Computed values

Crystal  Case  Functional  Remark  Ru-C bond length (min) [Å]  Distance from Ru to its farthest bonded C neighbor [Å]  Ru–Ga bond length to the surface [Å]  Vertical offset Δz from the highest non-H atom of the pre-adsorption surface [Å]
bare, unpassivated (10-10) GaN  Ru atom (bonded to 9 C, and to Ga of the surface) of intact adsorbed RuCp2, coverage 1.01 per nm²  r²SCAN+rVV10  partly dissociated, with a bond stretched by over 18%  2.13  2.23  2.53  2.8